Compound; Case; Functional; Remark; Result
atomic H on Me-amd-precovered (2.4 nm⁻²) Ru(101̄5); 1.69 nm² cell, Me-amd: N,N'-dimethylacetamidinate; optB88-vdW//rev-vdW-DF2; the same calculation in rev-vdW-DF2 missed its lab check on clean surfaces; formation energy E_f with respect to gaseous H₂ -0.53 eV
C interstitial near the nitrided SiO₂/4H-SiC interface on the polar faces; 1.8 Å into the amorphous SiO2 from interface 1, the Si face, (0001), of 4H-SiC against nitrided SiO2, bonded to 1 C + 1 H at charge +2, bonded to 1 C + 2 Si at charge -2, Fermi level at the VBM of 4H-SiC, against graphite; hybrid DFT (HSE06); "one site in one model; its rebonding leaves an atom further out short of a bond; the defect moves or rebonds away from this site; not converged with the cell's size; not checked against measurements"; formation energy (q = +2) -0.89 eV
atomic N adsorbed on Al-terminated NiAl(100); -; RPBE//rev-vdW-DF2; the same calculation in rev-vdW-DF2 missed its lab check; E_form using NH₃ gas and H₂ gas as references -0.23 eV
AlH(CH₃) on the Al-terminated RuAl(100) surface bearing 2.5 acetylacetonate ligands per nm²; 1.61 nm² cell, acac: acetylacetonate; RPBE//rev-vdW-DF2; the same calculation in rev-vdW-DF2 missed its lab check on clean surfaces; reaction energy for formation from Al(s) and CH₄(g) 0.15 eV
Si on Hf's site near the interface of amorphous HfO2 on amorphous In3GaZn2O8; 1.5 Å into the amorphous HfO2 from interface 1, at a site bonded to 6 O, Fermi level at the VBM of amorphous In3GaZn2O8, against Si and hcp Hf; hybrid DFT (HSE06); "one site in one model; a hybrid's energy for a metal is a doubtful reference; not checked against measurements"; formation energy (q = 0) 3.76 eV
CH₂N(CH₂)CH₂ adsorbed on the Pt (111) facet; -; rev-vdW-DF2; this method missed its lab check; E_form (ref. CH₄(g), NH₃(g), H₂(g)) 1.96 eV
V_O defect in the vicinity of the interface between HfO₂ and the In-terminated (001) surface of InP; 1.2 Å into the amorphous HfO2 from interface 1, the upper cation-terminated (001) face of InP against HfO2, at a site bonded to 2 Hf + 1 In, Fermi level at the VBM of InP, against O2 molecules; DFT (r2SCAN); "one site in one model; not checked against measurements"; "formation energy (q = +1) 3.86 eV; formation energy (q = 0) 4.54 eV"
interstitial H near the interface of amorphous Al2O3 on monolayer MoS2; 0.4 Å into the monolayer MoS2 from interface 2, bonded to 1 O at charge +1, bonded to 1 Al at charge -1, Fermi level at the VBM of monolayer MoS2, against H2 molecules; r2SCAN+rVV10; "one site in one model; its depth differs with its charge; not checked against measurements"; formation energy (q = +1) -1.62 eV